Simulation summary

* amorphous In-Ga-Zn oxide (In:Ga:Zn = 2:1:1), O atom (neighbours Zn at 1.92 Å (which has 3 O), In at 2.10 Å (5 O), In at 2.12 Å (6 O); 2.68 Å from the defect) at interstitial H (charge -1; as H on metal; nearest metals Zn at 1.7 Å, Zn at 1.7 Å, In at 2.5 Å, Ga at 3.0 Å and Zn at 3.2 Å): DFT (r2SCAN) (remark: not checked against measurements; a learned potential made the glass; usually not the lowest form at this charge; without the cell's charged background, about 0.2 eV higher per unit of positive charge; with the core hole its sign may differ) initial-state O 1s core-level shift (CLS) from the mean O binding energy in the defect-free film -0.54 eV, defect-induced initial-state shift in the O 1s binding energy of the same atom -0.42 eV
* monoclinic (P21/c) HfO2 with Sr on 6.25% of the cation sites and compensating vacancies on 3.12% of the O sites, stress-free, one quasi-random Hf30Sr2O62 cell: r2SCAN+rVV10 effective coordination of Sr atoms 5.8, mean bond length at Sr sites 2.399 Å, effective coordination of Hf atoms 6.5, mean bond length at Hf sites 2.119 Å, effective coordination of O atoms 3.3, mean bond length at O sites 2.125 Å
* freestanding ZrO₂ membrane with (110) faces and 6 cation layers, derived from the tetragonal P42/nmc polymorph, indexed on a 3.6 × 3.6 × 5.2 Å cell, with 1 × (O replaced by NH) on each face per 26 Å² cell: r2SCAN+rVV10 (remark: not checked against measurements; it may have no barrier to the lower form; only metastable) mean cation q_Bader (cation layer 1 from the surface, two-face average) 2.57 e, mean cation q_Bader (cation layer 2 from the surface, two-face average) 2.68 e, mean cation q_Bader (cation layer 3 from the surface, two-face average) 2.68 e
* amorphous InZnO_x (In/Zn = 1/5), O atom (bonded to 1 In and 3 Zn; 3.65 Å from the defect) at interstitial H (charge +1; as a hydroxyl; nearest metals Zn at 2.4 Å, Zn at 2.5 Å, Zn at 2.5 Å, Zn at 2.6 Å and Zn at 2.7 Å): DFT (r2SCAN) (remark: not checked against measurements; a learned potential made the glass; includes a lasting rearrangement of the glass; without the cell's charged background, about 0.2 eV higher per unit of positive charge; with the core hole its sign may differ) initial-state O 1s core-level shift (CLS) from the mean O binding energy in the defect-free film -0.04 eV, defect-induced initial-state shift in the O 1s binding energy of the same atom 0.10 eV
* monoclinic P21/c Hf₀.₅Zr₀.₅O₂, clamped to the polar phase's (011) plane at +3% biaxial strain, in its own lowest orientation, one quasi-random Hf16Zr16O64 cell: r2SCAN+rVV10 density (ρ) 8.279 g/cm3, ω_eff of the polar phonons 332 cm-1
* gas-phase reaction CH3C(O)OH + Si(OCH3)(OSiH3)3 → Si(OH)(OSiH3)3 + CH3OC(CH3)O, second reactant: a molecular model of a methoxy group; surface modeled: silica: PBE0-D3(BJ)//ωB97X-D3(BJ) (remark: not checked against measurements) enthalpy change from reactants to products at 298 K -9.8 kJ/mol
* Ti2InN (P63/mmc), r2SCAN structure: r2SCAN + Boltzmann transport with a constant mean free path (remark: this method missed its lab check) Hall carrier concentration nH at 295 K (from the magnitude of the mean RH) 1.82 ×10²² cm⁻³, carrier Hall mobility normalised to a mean free path of 1 nm at 295 K 2.06 cm² V⁻¹ s⁻¹
* gas-phase ion-pair process e⁻ + TaCl₃(OH) → TaCl₃⁺ + OH⁻ + e⁻: CCSD(T)//ωB97X-D3(BJ) (remark: not checked against measurements) 0 K thermochemical threshold energy 10.64 eV
* N_O defect in a-Ga-Zn-O (Ga/Zn = 2/1), at an O site originally bonded to Ga at 1.84 Å, Ga at 1.86 Å, Ga at 1.89 Å: HISS (remark: a learned potential made the glass; not checked against measurements, and a related check on crystals missed; a single hole may be bound too weakly; one site in one model) trap depth Ec − Et (+/0) 1.90 eV, trap depth Ec − Et (0/-) 1.32 eV, trap level Et − Ev (+/0) 1.91 eV, trap level Et − Ev (0/-) 2.48 eV
* wurtzite AlN with Ga on 4.17% of the cation sites and Lu on 4.17% of the cation sites, stress-free, one quasi-random Al44Ga2Lu2N48 cell: hybrid DFT (HSE06) c-axis longitudinal acoustic velocity with piezoelectric stiffening 10.04 km/s
* free pair of neutral sodium and silicon atoms, lowest electronic state found, classical scattering by the repulsive part of the potential, by centre-of-mass energy: scalar-relativistic PBE0 (remark: not checked against measurements) MTCS at 100 eV 2.35 Å², MTCS at 300 eV 1.33 Å², MTCS at 1000 eV 0.560 Å², MTCS at 3000 eV 0.222 Å²
* tetragonal polymorph of ZrO₂ (P42/nmc) with 6.25% of its cation sites taken by Y and 6.25% by Ta, stress-free, one quasi-random Zr28Y2Ta2O64 cell: DFT (LDA) (remark: the same calculation in r2SCAN+rVV10 missed its lab check) ⟨ε^S⟩, static relative permittivity 44.5, smallest principal component of the clamped static dielectric tensor 25.4, intermediate principal static κ at fixed strain 47.8, largest principal static εr at constant strain 60.4
* L12 NbRu3 (Pm-3m), r2SCAN structure: LAK + Boltzmann transport with a constant relaxation time (remark: the same calculation in r2SCAN missed its lab check on Hall coefficients for a constant mean free path) ordinary RH (295 K, B → 0) 1.41 ×10⁻¹⁰ m³/C
* amorphous GaZnO_x (Ga/Zn = 1/1), O atom (of a hydroxyl; neighbours Ga at 1.86 Å (which has 4 O), Zn at 2.14 Å (5 O); H at 0.979 Å; 0.98 Å from the defect) at interstitial H (charge -1; as a hydroxyl; nearest metals Ga at 2.3 Å, Zn at 2.5 Å, Zn at 2.8 Å, Zn at 2.9 Å and Zn at 3.0 Å): LAK ΔSCF on r2SCAN geometries (remark: a learned potential made the glass; metals trap two of the electrons, and in HSE06 such forms are almost never as stable as charge +1; includes a lasting rearrangement of the glass; without the cell's charged background, about 0.2 eV higher per unit of positive charge) O 1s chemical shift in binding energy, referenced to the average of all O sites in the defect-free film 1.14 eV
* beryllium- and tin-codoped wurtzite AlN, with 25% and 25% of cation sites occupied, respectively, stress-free, one quasi-random Al24Be12Sn12N48 cell: hybrid DFT (HSE06) (remark: not checked against measurements) lattice constant a 3.143 Å, c-axis length 5.021 Å
* monoclinic HfO2 (P21/c), F on O's site next to Sn on Hf's site, in its lowest form at each charge: DFT (r2SCAN) (remark: not checked against measurements) lowest principal value of the elastic dipole tensor for q = +1, EF = E_VBM (positive = expansive) -4.6 eV, intermediate principal value of the force dipole tensor (elastic dipole, positive for dilation of the crystal) in the +1 charge state, EF at the valence band top 2.0 eV, most positive principal value of the elastic dipole tensor for charge state +1, Fermi level pinned at the VBM (positive for an expansive defect) 2.9 eV